Calculations on Cs$_{2}$TlVSe$_{4}$ (I-42m) with HSE06 yield a lattice parameter a of 8.664 Å, a cell parameter along the c axis of 7.828 Å, a D$_{calc}$ of 4.731 g/cc, a mean nearest-neighbour distance of 2.706 Å and a shortest interatomic distance of 2.273 Å.

Calculations on Zr$_{2}$Ta$_{2}$MoC$_{5}$ (Imm2) with GGA-PBEsol yield a DOS within ~0.2 eV of E$_{F}$ of 0.328 states/eV per atom, a VRH shear modulus G of 201.5 GPa, a Young's modulus (Voigt–Reuss–Hill average) of 494.1 GPa, a ν$_{H}$ of 0.226, a longitudinal wave velocity of the polycrystalline aggregate of 7.466 km s⁻¹ and a shear sound speed (polycrystalline) of 4.443 km s⁻¹.

With rVV10, we obtain for Pd$_{3}$Se$_{4}$ (R-3m) a DOS within ~0.4 eV of E$_{F}$ of 0.450 states/eV per atom.

Calculations on a neutral Zn vacancy in Y4Au3Zn (Pmm2) (32-atom cell, from the pure elements) with GGA-PBEsol yield a formation energy E$_{f}$ of 1.1 eV.

Calculations on antimony substituting for copper (Sb$_\text{Cu}$) (site 1 of 2) in SrCu$_{3}$O$_{4}$ (Cmmm) (1 of 12 replaced) with GGA-PBEsol yield a lattice parameter a of 5.493 Å, a b lattice parameter of 10.92 Å, a cell parameter along the c axis of 3.609 Å, a mean distance between the dopant and its 4 nearest neighbours of 2.081 Å and a change in average atomic volume of 2.957 %.

Calculations on a neutral Sn vacancy in La2Y2Sn2O (I4/mmm) (35-atom cell) with vdW-DF-C09 yield a DOS within ~0.4 eV of E$_{F}$ of 0.861 states/eV per atom.

With r²SCAN, we obtain for CsYMnBr$_{6}$(11-20) (P312) (3.5 Å thick) a CBM depth below vacuum of 2.9 eV.

Calculations on a thin (001)-oriented layer of protactinium tetrachloride (about 8 Å thick, with bromine in place of the outermost chlorine) with GGA-PBEsol yield a largest local magnetic moment (spin contribution) of 1.007 μ_B.